Calculated properties

Crystal & Space group & Method & Reflectivity at 450 nm [%] & Reflectivity at 550 nm [%] & Reflectivity at 633 nm [%] & Reflectivity at 650 nm [%] \\
\hline
ZrTiFe2 & Fm-3m & r²SCAN & 51 & 52 & 50 & 50 \\
Pd5Zn2 & C2/c & r²SCAN & 57 & 61 & 63 & 63 \\
Pd8GaSb2 (palladium gallium antimonide) & Immm, No. 71 & r²SCAN & 54 & 58 & 61 & 61 \\
TaNbGaC (tantalum niobium gallium carbide) & P-6m2, No. 187 & r²SCAN & 48 & 46 & 47 & 47 \\
La2Sc2Sn2O (lanthanum scandium tin oxide) & I4/mmm, No. 139 & r²SCAN & 39 & 40 & 46 & 47 \\
Sr2Au4ZnAl3 intermetallic & P-4m2, No. 115 & r²SCAN & 69 & 69 & 68 & 69 \\
TiAu4Zn5 intermetallic & P4/mmm, No. 123 & r²SCAN & 64 & 63 & 64 & 65 \\
SrPdAu2Ge & Imm2 & r²SCAN & 47 & 57 & 55 & 54 \\
Au2Be & I4/mmm & r²SCAN & 58 & 84 & 89 & 90 \\
Mg2NiIn3 & Cmcm & r²SCAN & 70 & 66 & 65 & 64 \\
TiMnPd2 & I4/mmm & r²SCAN & 52 & 53 & 51 & 51 \\
Ca6MgAg intermetallic & I4/mmm, No. 139 & r²SCAN & 54 & 67 & 76 & 78 \\
LaMgZn intermetallic & Pmma, No. 51 & r²SCAN & 63 & 69 & 70 & 70 \\
NiAl2Si (nickel aluminum silicide) & Pnma, No. 62 & r²SCAN & 58 & 62 & 62 & 62 \\
Pd6InTe2 (palladium indium telluride) & P-62m, No. 189 & r²SCAN & 53 & 55 & 59 & 60 \\
ZrTa2N4 (zirconium tantalum nitride) & Cmcm, No. 63 & r²SCAN & 21 & 31 & 37 & 38 \\
Y2IrCuC & P4/mmm & r²SCAN & 46 & 42 & 43 & 44 \\
Ba2Zn2In & Cmmm & r²SCAN & 55 & 62 & 61 & 62 \\
NiRuRh & Imm2 & r²SCAN & 75 & 78 & 79 & 79 \\
NdMg2Cu9 intermetallic & P6_3/mmc, No. 194 & r²SCAN & 59 & 64 & 76 & 77 \\
Pd4GaBi intermetallic & Pmna, No. 53 & r²SCAN & 54 & 58 & 59 & 60 \\
SnNb6S8 (tin niobium sulfide) & P-3, No. 147 & r²SCAN & 41 & 45 & 46 & 46 \\
MoRh6Pt intermetallic & P4/mmm, No. 123 & r²SCAN & 73 & 75 & 75 & 75 \\
Ni3AsSe & Pmc2_1, No. 26 & r²SCAN & 47 & 57 & 57 & 58 \\
Pr2Ni2Sn intermetallic & Immm, No. 71 & r²SCAN & 48 & 56 & 57 & 57 \\
La4BiTe2Se & P2/m, No. 10 & r²SCAN+rVV10 & 27 & 26 & 22 & 21 \\
Fe2Ni5Ga intermetallic & Fmmm, No. 69 & r²SCAN & 60 & 63 & 63 & 63 \\
Ca2Ir2Pt intermetallic & Immm, No. 71 & r²SCAN & 46 & 44 & 47 & 48 \\
YHfGe (yttrium hafnium germanide) & I4/mmm, No. 139 & r²SCAN & 41 & 46 & 46 & 47 \\
Cu2O2F & I4/mmm, No. 139 & r²SCAN & 36 & 56 & 61 & 61 \\
Y2RuPt intermetallic & P4/mmm, No. 123 & r²SCAN & 44 & 45 & 47 & 48 \\
TiTa2W8 & C2/m & r²SCAN & 52 & 55 & 58 & 58 \\